{"formula": "Cs2NaCu5Se6", "sg": "P-4m2", "xc": "r2SCAN, from the optical spectrum", "conduction-electron plasma energy [eV]": 2.13}
{"formula": "KNaAu4", "sg": "F-43m", "xc": "r2SCAN, from the optical spectrum", "conduction-electron plasma energy [eV]": 5.30}
{"formula": "Sr2CaLaIr", "sg": "P4/mmm", "xc": "r2SCAN, from the optical spectrum", "conduction-electron plasma energy [eV]": 2.87}
{"formula": "Ac2Te3S2", "sg": "Cmcm", "case": "wavelength: 633, thickness: 10", "xc": "r2SCAN, from the optical spectrum", "conduction-electron plasma energy [eV]": 5.93}